First-principles data

Q: What does r²SCAN give for Ca3PN (space group Pm-3m) (remark: has imaginary modes)?
A: The lowest phonon frequency ω_min (imaginary shown as negative) is -77 cm-1, the ω_max is 528 cm-1 and the maximum longitudinal phonon frequency at the Gamma point is 498 cm-1.

Q: What does r²SCAN+U give for monoclinic BiCoF₅ (space group C2/c) (remark: has imaginary modes)?
A: The lowest phonon frequency ω_min (imaginary shown as negative) is -17 cm-1, the ω_max is 573 cm-1 and the maximum longitudinal phonon frequency at the Gamma point is 562 cm-1.

Q: What does r²SCAN give for monoclinic Bi₂GaO₅ (space group C2/c) (remark: has imaginary modes)?
A: The lowest phonon frequency ω_min (imaginary shown as negative) is -403 cm-1.

Task: estimate the r²SCAN+rVV10 result for monoclinic AsTeS₃ (space group P2₁/c) (remark: has imaginary modes).
Answer: lowest phonon frequency ω_min (imaginary shown as negative) -11 cm-1

Q: What does r²SCAN+rVV10 give for SnCO3 (space group Pnma) (remark: has imaginary modes)?
A: The lowest phonon frequency ω_min (imaginary shown as negative) is -19 cm-1, the ω_max is 1609 cm-1 and the maximum longitudinal phonon frequency at the Gamma point is 1609 cm-1.

Task: estimate the r²SCAN result for Sn2(PO4)2(SO4) (space group Cc) (remark: has imaginary modes).
Answer: lowest phonon frequency ω_min (imaginary shown as negative) -46 cm-1, ω_max 1286 cm-1 and maximum longitudinal phonon frequency at the Gamma point 1286 cm-1

Task: estimate the r²SCAN+U result for orthorhombic BaFeO₃ (space group Cmcm) (remark: has imaginary modes).
Answer: lowest phonon frequency ω_min (imaginary shown as negative) -483 cm-1, ω_max 684 cm-1 and maximum longitudinal phonon frequency at the Gamma point 678 cm-1

Task: estimate the r²SCAN result for CuMg3O4 (space group Cmmm) (remark: has imaginary modes).
Answer: lowest phonon frequency ω_min (imaginary shown as negative) -117 cm-1, ω_max 685 cm-1 and maximum longitudinal phonon frequency at the Gamma point 685 cm-1

Task: estimate the r²SCAN result for NaTi2(AsO4)3 (space group R-3c) (remark: has imaginary modes).
Answer: lowest phonon frequency ω_min (imaginary shown as negative) -22 cm-1, ω_max 1041 cm-1 and maximum longitudinal phonon frequency at the Gamma point 1041 cm-1

Q: What does r²SCAN give for delafossite CuTaN₂ (space group R3̄m) (remark: has imaginary modes)?
A: The lowest phonon frequency ω_min (imaginary shown as negative) is -77 cm-1 and the ω_max is 802 cm-1.

Q: What does r²SCAN+U give for gamma-Ti3O5 (space group C2/c) (remark: has imaginary modes)?
A: The lowest phonon frequency ω_min (imaginary shown as negative) is -108 cm-1.

Q: What does r²SCAN give for mullite-type Bi₂Ga₄O₉ (remark: has imaginary modes)?
A: The lowest phonon frequency ω_min (imaginary shown as negative) is -38 cm-1, the ω_max is 877 cm-1 and the maximum longitudinal phonon frequency at the Gamma point is 877 cm-1.

Q: What does r²SCAN give for trigonal BaBiNbO₆ (space group P3̄1c) (remark: has imaginary modes)?
A: The lowest phonon frequency ω_min (imaginary shown as negative) is -28 cm-1 and the ω_max is 694 cm-1.

Task: estimate the r²SCAN result for monoclinic BaSnGeO₅ (space group C2/c) (remark: has imaginary modes).
Answer: lowest phonon frequency ω_min (imaginary shown as negative) -22 cm-1, ω_max 830 cm-1 and maximum longitudinal phonon frequency at the Gamma point 830 cm-1

Q: What does r²SCAN+U give for Sr2FeTaO6 (space group Fm-3m) (remark: has imaginary modes)?
A: The lowest phonon frequency ω_min (imaginary shown as negative) is -121 cm-1 and the ω_max is 865 cm-1.

Q: What does r²SCAN+U give for orthorhombic Cs₂KTiF₆ (space group Immm) (remark: has imaginary modes)?
A: The lowest phonon frequency ω_min (imaginary shown as negative) is -24 cm-1, the ω_max is 556 cm-1 and the maximum longitudinal phonon frequency at the Gamma point is 556 cm-1.

Q: What does r²SCAN+U give for tetragonal CaNi₂O₄ (space group I4₁/amd) (remark: has imaginary modes)?
A: The lowest phonon frequency ω_min (imaginary shown as negative) is -65 cm-1 and the ω_max is 675 cm-1.

Task: estimate the r²SCAN+U result for BaLa2NiO5 (space group Immm) (remark: has imaginary modes).
Answer: lowest phonon frequency ω_min (imaginary shown as negative) -37 cm-1, ω_max 674 cm-1 and maximum longitudinal phonon frequency at the Gamma point 674 cm-1

Task: estimate the r²SCAN+rVV10 result for orthorhombic LaMgInSe₃ (space group Cmcm) (remark: has imaginary modes).
Answer: lowest phonon frequency ω_min (imaginary shown as negative) -23 cm-1, ω_max 337 cm-1 and maximum longitudinal phonon frequency at the Gamma point 337 cm-1

Q: What does r²SCAN give for orthorhombic Y₂Ti₂O₇ (space group Cmc2₁) (remark: has imaginary modes)?
A: The lowest phonon frequency ω_min (imaginary shown as negative) is -90 cm-1, the ω_max is 897 cm-1 and the maximum longitudinal phonon frequency at the Gamma point is 897 cm-1.

Task: estimate the r²SCAN result for monoclinic AgGe₂BO₆ (space group C2/c) (remark: has imaginary modes).
Answer: lowest phonon frequency ω_min (imaginary shown as negative) -33 cm-1, ω_max 1098 cm-1 and maximum longitudinal phonon frequency at the Gamma point 1098 cm-1

Task: estimate the r²SCAN result for hexagonal PrZn₃P₃ (space group P6₃/mmc) (remark: has imaginary modes).
Answer: lowest phonon frequency ω_min (imaginary shown as negative) -23 cm-1

Task: estimate the r²SCAN+rVV10 result for monoclinic AgP₃S₆ (space group P2/c) (remark: has imaginary modes).
Answer: lowest phonon frequency ω_min (imaginary shown as negative) -93 cm-1, ω_max 658 cm-1 and maximum longitudinal phonon frequency at the Gamma point 658 cm-1

Q: What does r²SCAN+U give for AgVO(AsO4) (space group C2/c) (remark: has imaginary modes)?
A: The lowest phonon frequency ω_min (imaginary shown as negative) is -344 cm-1 and the ω_max is 898 cm-1.